VCrRh6 in P4/mmm was studied in r²SCAN, where its unscreened plasma frequency equals 5.23 eV, its RMS Fermi velocity equals 3.86 ×10⁵ m/s, its λ × ρ0 equals 7.70 ×10⁻¹⁶ Ω m², its ħω_p,min equals 4.93 eV, its highest plasma frequency ωp in any direction equals 5.37 eV and its ρ × λ (best axis) equals 7.36 ×10⁻¹⁶ Ω m².
ScTiTe4 in P2/m was studied in r2SCAN+rVV10, where its magnitude of the Ti quadrupole coupling constant equals 9.59 MHz and its highest-frequency Ti NQR line equals 2.04 MHz.
monoclinic LaAuGa in C2/m, No. 12 was studied in r²SCAN, where its DOS at the Fermi level equals 0.54 per eV per atom.
Within r²SCAN, BaRhPdSb2 in P4/nmm is found to have an average net Bader charge per Ba atom of 1.30 e, an average net Bader charge per Rh atom of -0.59 e, an average net Bader charge per Pd atom of -0.67 e and an average net Bader charge per Sb atom of -0.02 e.
hexagonal BaGeSi3O9 in P-6c2, No. 188 was studied in r²SCAN, where its Ba 5p orbital occupancy per atom equals 5.9, its occupied Ba 5p band center relative to the valence band maximum equals -10.42 eV, its Ge 4s orbital occupancy per atom equals 0.6, its occupied Ge 4s band center relative to the valence band maximum equals -8.43 eV, its Ge 4p orbital occupancy per atom equals 1.0 and its occupied Ge 4p band center relative to the valence band maximum equals -5.25 eV.
Within r²SCAN, BiNbSe2 in R-3m is found to have a volume-normalised absorption cross-section of a small spherical particle in water over 400–700 nm of 25 μm²/μm³ and a volume-normalised absorption cross-section of a small spherical particle in water over 700–1350 nm of 4.9 μm²/μm³.
Within r2SCAN+U, triclinic K2Co(H2P2O7)2·2H2O in P-1, No. 2 is found to have an avg. spin mag. moment per Co (own + induced) of 3 μB.
monoclinic V3Te4Se2 in C2/m, No. 12 was studied in r2SCAN+rVV10, where its volume magnetization μ0M equals 0.24 T and its spin polarization at EF equals 31 %.
Within r2SCAN+rVV10, triclinic C28H26N4O6 in P-1, No. 2 is found to have a volume of 9.9 Å^3/atom.
rhombohedral Rb10Au4S in R-3m, No. 166 was studied in r²SCAN, where its Au 5d projected DOS at the Fermi level (states/eV per Au atom) equals 0.006 and its S 3p projected DOS at the Fermi level (states/eV per S atom) equals 0.10.
Within HSE, Fr4CoO4 in C2/m is found to have a size of the largest magnetic moment inside any cobalt atomic sphere of 2.22 μB and a size of the largest magnetic moment inside any oxygen atomic sphere of 0.14 μB.
Within r2SCAN+rVV10, orthorhombic ZrTiTe3 in Cmc21, No. 36 is found to have a closest Zr–Te contact distance of 2.77 Å and a closest Ti–Te contact distance of 2.79 Å.
Within r2SCAN+rVV10, triclinic MoH5C9O3F3 in P1, No. 1 is found to have an enthalpy of formation of -0.56 eV per atom.
Within r²SCAN, orthorhombic KSr2TaO5 in Immm, No. 71 is found to have an E(VB) − E(VB−1) of 0.18 eV.
orthorhombic Ti3Ir4Al in Pmma, No. 51 was studied in r²SCAN, where its ⟨ε2^inter⟩ (800–2500 nm) equals 30.
tetragonal MgTi2Ir2CuGa2 in P-4m2, No. 115 was studied in r²SCAN, where its second-order elastic constant C11 equals 287 GPa, its second-order elastic constant C12 equals 79.9 GPa, its second-order elastic constant C13 equals 161 GPa, its second-order elastic constant C33 equals 195 GPa, its second-order elastic constant C44 equals 94.5 GPa and its second-order elastic constant C66 equals 17.6 GPa.
rhombohedral Y3Pd8Au in R3m, No. 160 was studied in r²SCAN, where its ⟨ε2^inter⟩ (800–2500 nm) equals 43.
tetragonal La2Pt4AuGe3 in P-4m2, No. 115 was studied in r²SCAN, where its bare Drude plasma energy equals 4.27 eV, its lowest unscreened intraband plasma energy over electric-field directions equals 2.79 eV, its lowest bulk plasmon energy equals 13.15 eV, its localized surface plasmon resonance quality factor −ε1/ε2 at 633 nm equals 0.11, its solar absorptance αs (opaque) equals 43 % and its daylight transmission at 10 nm thickness equals 32 %.
Within r²SCAN, cubic Mg7Bi in Fm-3m, No. 225 is found to have a mean Bader atomic volume of magnesium of 17.8 Å³ and a mean Bader atomic volume of bismuth of 52.4 Å³.
Within r²SCAN, CeCo2As2 in I4/mmm is found to have an imaginary part of the interband dielectric function at 3 eV of 10 and an imaginary part of the interband dielectric function at 5 eV of 11.
Within r²SCAN, monoclinic PuTaO4 in P2/c, No. 13 is found to have a closest Ta–O contact distance of 1.88 Å and a closest Pu–O contact distance of 2.38 Å.
monoclinic CsLiSeO3·2H2O in Cm, No. 8 was studied in r²SCAN, where its electron m* at 4° relative to the c axis equals 0.71 m0, its effective electron mass in the b direction equals 1.2 m0 and its me* at 4° from the (100) plane normal equals 2.0 m0.
Within r2SCAN+rVV10, C18H20Ag2N8 in P-1 is found to have a closest N–H contact distance of 1.03 Å, a closest C–H contact distance of 1.08 Å, a closest C–N contact distance of 1.16 Å, a nearest-neighbour C–C distance of 1.38 Å and a closest Ag–C contact distance of 2.04 Å.
Within r²SCAN, monoclinic Li2HgP4O12 in P21/c, No. 14 is found to have an electron m* at 21° relative to the c axis of 0.94 m0, an effective electron mass in the b direction of 1.2 m0 and a me* at 21° from the (100) plane normal of 1.2 m0.
Within r²SCAN, orthorhombic YAgSnS4 in Imma, No. 74 is found to have a dE_g/dP of 21.9 meV/GPa, a computed band-gap deformation potential dE_g/d ln V of -1.39 eV, a computed volume deformation potential of the minimum direct band gap of -1.39 eV and an inverse volume compressibility of 63.2 GPa.
orthorhombic Fr2Pd3S4 in Fmmm, No. 69 was studied in r2SCAN+rVV10 shifted to the HSE06 gap, where its refractive index na at 589 nm equals 2.78, its refractive index for 589 nm light polarised parallel to the b-axis equals 2.78 and its refractive index at 589 nm for light polarized along c equals 2.81.
C8H4N2 in Pmn21 was studied in r2SCAN+rVV10 shifted to the HSE06 gap, where its refractive index na at 589 nm equals 1.93, its refractive index for 589 nm light polarised parallel to the b-axis equals 1.65 and its refractive index at 589 nm for light polarized along c equals 2.05.
Within r2SCAN+rVV10, hexagonal ScBi (scandium monobismuthide) in P63/mmc, No. 194 is found to have an unscreened plasma frequency of 2.29 eV, an RMS Fermi velocity of 5.30 ×10⁵ m/s, a λ × ρ0 of 54.4 ×10⁻¹⁶ Ω m², a ħω_p,min of 2.14 eV, a highest plasma frequency ωp in any direction of 2.36 eV and a ρ × λ (best axis) of 50.0 ×10⁻¹⁶ Ω m².
Within r²SCAN, monoclinic Tl2CuAsO4 in P21, No. 4 is found to have a conduction-band effective mass of 0.72 m0.
rocksalt scandium monoarsenide in Fm-3m, No. 225 was studied in r²SCAN, where its DOS at the Fermi level equals 0.11 per eV per atom.
Within r²SCAN, tetragonal SrY2In3 in P4/mmm, No. 123 is found to have a worst-axis ρ0λ of 48.4 ×10⁻¹⁶ Ω m².
Within r2SCAN+rVV10, orthorhombic Rb2AlBS4 in Fddd, No. 70 is found to have a Rb 4p orbital occupancy per atom of 6.0, an occupied Rb 4p band center relative to the valence band maximum of -10.64 eV, an Al 3p orbital occupancy per atom of 1.7, a B 2p orbital occupancy per atom of 2.3, a S 3p orbital occupancy per atom of 4.8 and an occupied S 3p band center relative to the valence band maximum of -2.23 eV.